Simulation summary

Crystal  Space group  System  Theory  Remark  Result
CuIr$_2$Zn  P4mm  (110) slab, film 7.7 angstroms in thickness  DFT (LDA)  -  density of states within about 0.2 eV of the Fermi energy 0.728 states/eV per atom
CsO$_4$OsRb  I$\bar{4}$  -  DFT (r2SCAN)  -  calculated energy gap 1.7 eV
Ge$_3$LaY  Cmcm  -  DFT (PBEsol)  -  cell volume per atom 23 Å^3/atom
Ag$_4$CuLi  Amm2  -  DFT (LDA)  doubtful: it includes the strain energy of another functional's geometry  E$_{form}$ 0.0 eV per atom
Cu$_2$TeY$_2$  P$\bar{6}$m2  Ni substituting for Cu (site 2 of 2), sublattice concentration 1/12  rVV10  doubtful: it includes the strain energy of another functional's geometry  ΔE$_{sub}$ -0.3 eV
Ru$_2$SiTi  -  (110)-oriented slab, approx. thickness 15 Å, Pb instead of the outermost Si  DFT (r2SCAN)  -  density of states within about 0.2 eV of the Fermi energy 0.411 states/eV per atom
WRh3  Pmmn  (001) surface, 14.2 Å film  hybrid DFT (HSE06)  -  vacuum work function 5.0 eV
Al$_3$Cu$_2$Ir  P4/mmm  -  BLYP  -  density of states within about 0.4 eV of the Fermi energy 0.316 states/eV per atom
As$_3$Pd$_2$Sr$_3$  Cmcm  (110) slab, film 8.1 angstroms in thickness  DFT (r2SCAN)  -  mean nearest-neighbour (NN) spacing 2.675 Å; film thickness (nucleus to nucleus) 6.381 Å; shortest interatomic contact 2.419 Å
ordered NbAs$_{0.375}$P$_{0.625}$  Cmm2  neutral antisite As on the P sublattice (site 2 of 3), 32-site supercell  hybrid DFT (HSE06)  -  density of states within about 0.4 eV of the Fermi energy 0.158 states/eV per atom
AsPd$_5$V  P4/mmm  Ag substituting for Pd (11-fold site), sublattice concentration 1/20  DFT (r2SCAN)  -  lattice parameter a 3.960 Å; c-axis lattice parameter 6.983 Å; average bond length at the dopant site (11 nearest neighbors) 2.791 Å; volumetric strain based on volume per atom 0.919 %
La2AuSb4  P-4m2  neutral Sb-on-Au antisite, 28-atom cell  DFT (PBEsol)  -  density of states within about 0.4 eV of the Fermi energy 0.421 states/eV per atom